As substituting for Ga near the interface of Al2O3 with the cation-terminated In0.5Ga0.5As(001) surface, 9.3 Å into the In0.5Ga0.5As from interface 2, the lower cation-terminated (001) face of In0.5Ga0.5As against Al2O3, at a site bonded to 4 As; HISS (remark: one site in one model; the same calculation in HSE06 missed its lab check); Et − Ev (+2/+1), In0.5Ga0.5As: 0.28 eV; Et − Ev (+1/0), In0.5Ga0.5As: 0.62 eV
V_In near the interface of coherently strained In0.5Ga0.5As on InP(001), depth 3.7 Å in InP from interface 1, 4 P nearest neighbours; HISS (remark: one site in one model; a metastable level in HSE06; the same calculation in HSE06 missed its lab check); Et − Ev (-2/-3), In0.5Ga0.5As: 0.75 eV
an As vacancy near the interface of pseudomorphic In0.5Al0.5As on In0.5Ga0.5As(001), 6.6 Å into the In0.5Ga0.5As from interface 1, at a site bonded to 2 Ga + 2 In; TASK (remark: one site in one model; a metastable level in HSE06; not converged with the cell's size; the same calculation in HSE06 missed its lab check); Et − Ev (0/-1), In0.5Ga0.5As: 0.69 eV